DFT results

## ordered Na1.5Li0.5SrO2 (space group Cm), +2% biaxial strain parallel to (100)
MACE-MPA-0+D3(BJ) (machine-learned potential) results
elastic strain energy: 4.332 meV per atom
mean in-plane stress σ_∥ (positive = tensile): 2.325 GPa

## ordered In0.6Ga0.4As0.2Sb0.8 (space group R3m), ε_[0001] = -1.5%, uniaxial
DFT-r2SCAN results
elastic strain energy: 1.937 meV per atom
uniaxial normal stress (compression negative): -1.318 GPa

## ordered Cd0.25Zn0.75Se0.5Te0.5 (space group Cm), +3.6% biaxial strain parallel to (001)
PET-MAD-S 1.6+D3(BJ) (machine-learned potential) results
elastic strain energy: 15.72 meV per atom
mean in-plane stress σ_∥ (positive = tensile): 2.546 GPa

## LuScTe2BrCl (space group Pmm2), +1.5% biaxial strain parallel to (001)
DFT (LDA) results
elastic strain energy: 3.797 meV per atom
mean in-plane stress σ_∥ (positive = tensile): 1.520 GPa